compound, symmetry, system, method, remark, surface energy σ [J/m2]
ScAlO3, R-3, (01-12) surface, r²SCAN, -, 1.46
K4GaAl2Si3O12Br, Cc, (010) surface, r²SCAN, -, 0.86
Be4Te3Se, I-42m, (103) surface, r²SCAN+rVV10, -, 0.79
Ag2HgSiTe2Se2, C2, (10-1) surface, r²SCAN, -, 0.22
In4Sb3Se, I-42m, (105) surface, r²SCAN+rVV10, perhaps lowered by a distortion, 0.50
K2NaCrF6, Fm-3m, (100) surface, r²SCAN+U, -, 0.54
rubidium calcium niobate, P4/mmm, (001) surface, r²SCAN, may be polar, 1.18
Ba3Cu4As4, C2/m, (80-1) surface, r²SCAN, -, 0.69
wurtzite-stannite Cu2CdSiS4, -, (120) surface, r²SCAN+rVV10, -, 0.46
Mn3O5(OH), Pnma, (001) surface, r²SCAN, -, 0.82
CoNi4Be, P4/mmm, (102) surface, r²SCAN, -, 2.43
orthorhombic dicobalt phosphide, -, (100) surface, r²SCAN, -, 1.94
CaCu5-type SrCu5, -, (21-30) surface, r²SCAN+rVV10, -, 1.35
Sc4Co4Ge7, I4/mmm, (310) surface, r²SCAN, -, 1.57
BaMg5Sb4, P-3m1, (10-11) surface, r²SCAN+rVV10, -, 0.58
Ge3SbTe6, P21/m, (001) surface, r²SCAN+rVV10, perhaps lowered by a distortion, 0.29
MgNiIn4, Cmcm, "(130) surface, treated as non-magnetic", r²SCAN+rVV10, -, 0.88
HfMn6Ge6, P6/mmm, (20-21) surface, r²SCAN, -, 1.53
TiRuO4, Cmmm, (130) surface, r²SCAN, -, 1.19
Pd3Pt2, I4/mmm, (001) surface, r²SCAN, -, 1.78
Y2Se, R-3m, (10-17) surface, r²SCAN, -, 0.89
LaCu4Al, Cmmm, (100) surface, r²SCAN, -, 1.40
BaSrMgWO6, F-43m, (110) surface, r²SCAN, -, 1.18
GdNiSi3, Cmmm, (131) surface, r²SCAN+rVV10, -, 1.60